According to r2SCAN+rVV10, La₂O₃(0001) [P-3m1] deposited on WN(10-10) [P-6m2] (remark: this method missed its lab check) has a film ε∞,zz (z along the surface normal) of 4.42.
At the r2SCAN+rVV10 level, epitaxial Lu₂O₃ deposited on Si(111) (remark: not checked against measurements) shows a film ε∞,zz (z along the surface normal) of 3.88.
According to r2SCAN+rVV10, ScAl₃N₄(010) [Cm] deposited on Pt(111) [Fm-3m] (remark: this method missed its lab check) has a film ε∞,zz (z along the surface normal) of 4.81.
According to r2SCAN+rVV10, SrF₂(111) [Fm-3m] deposited on WC(10-10) [P-6m2] (remark: this method missed its lab check) has a film ε∞,zz (z along the surface normal) of 2.18.
According to r2SCAN+rVV10, CaZrO₃(100) [Pnma] deposited on Ir(100) [Fm-3m] (remark: this method missed its lab check) has a film ε∞,zz (z along the surface normal) of 4.32.
According to r2SCAN+rVV10, Ga₂O₃(0001) [R-3c] deposited on Ti(0001) [P6₃/mmc], which rearranged (remark: carriers leaked into the film; this method missed its lab check) has a film ε∞,zz (z along the surface normal) of 3.96.
At the r2SCAN+rVV10 level, LaOF(001) [P4/nmm] deposited on Ti(10-10) [P6₃/mmc] (remark: this method missed its lab check) shows a film ε∞,zz (z along the surface normal) of 3.15.
According to r2SCAN+rVV10, Pm-3m BaZrO3(100) on I41/amd Mo2N(001) (remark: carriers leaked into the film; this method missed its lab check) has a film ε∞,zz (z along the surface normal) of 4.51.
At the r2SCAN+rVV10 level, HfO₂(011) [Pbca] deposited on WN(0001) [P-6m2] (remark: this method missed its lab check) shows a film ε∞,zz (z along the surface normal) of 4.80.
According to r2SCAN+rVV10, La₂Si₂O₇(001) [P2₁/c] deposited on Ru(10-10) [P6₃/mmc] (remark: this method missed its lab check) has a film ε∞,zz (z along the surface normal) of 3.27.
At the r2SCAN+rVV10 level, P3221 SiO2(01-11) on P63/mmc Ti(10-10) (remark: this method missed its lab check) shows a film ε∞,zz (z along the surface normal) of 2.46.
According to r2SCAN+rVV10, C(111) [Fd-3m] deposited on TiC(100) [Fm-3m] (remark: this method missed its lab check) has a film ε∞,zz (z along the surface normal) of 5.88.
According to r2SCAN+rVV10, CaF₂(110) [Fm-3m] deposited on TiN(100) [Fm-3m] (remark: this method missed its lab check) has a film ε∞,zz (z along the surface normal) of 2.21.
At the r2SCAN+rVV10 level, epitaxial Y₂O₃ deposited on Si(111) (remark: not checked against measurements) shows a film ε∞,zz (z along the surface normal) of 3.79.
According to r2SCAN+rVV10, Al₂O₃(0001) [R-3c] deposited on Pt(111) [Fm-3m], which rearranged (remark: this method missed its lab check) has a film ε∞,zz (z along the surface normal) of 3.09.
At the r2SCAN+rVV10 level, LaOF(001) [P4/nmm] deposited on single-layer MoS₂ (remark: this method missed its lab check) shows a film ε∞,zz (z along the surface normal) of 3.15.
According to r2SCAN+rVV10, HfO₂(100) [Pca2₁] deposited on Ni(100) [Fm-3m] (remark: this method missed its lab check) has a film ε∞,zz (z along the surface normal) of 4.63.
According to r2SCAN+rVV10, Pmc21 AlGaN2(100) on P-6m2 WC(11-20) (remark: this method missed its lab check) has a film ε∞,zz (z along the surface normal) of 4.76.
According to r2SCAN+rVV10, P42/mnm MgF2(100) on Fm-3m HfN(100) (remark: this method missed its lab check) has a film ε∞,zz (z along the surface normal) of 1.96.
According to r2SCAN+rVV10, AlN(11-20) [P6₃mc] deposited on Ti(10-10) [P6₃/mmc], which rearranged (remark: this method missed its lab check) has a film ε∞,zz (z along the surface normal) of 4.19.
At the r2SCAN+rVV10 level, BN(0001) [P6₃/mmc] deposited on Pt(111) [Fm-3m] (remark: this method missed its lab check) shows a film ε∞,zz (z along the surface normal) of 2.73.
At the r2SCAN+rVV10 level, BN(0001) [P6₃/mmc] deposited on graphene (remark: this method missed its lab check) shows a film ε∞,zz (z along the surface normal) of 2.73.
At the r2SCAN+rVV10 level, CaF₂(111) [Fm-3m] deposited on phosphorene (remark: this method missed its lab check) shows a film ε∞,zz (z along the surface normal) of 2.21.
At the r2SCAN+rVV10 level, ZrO₂(110) [Pca2₁] deposited on Ag(110) [Fm-3m] (remark: this method missed its lab check) shows a film ε∞,zz (z along the surface normal) of 5.11.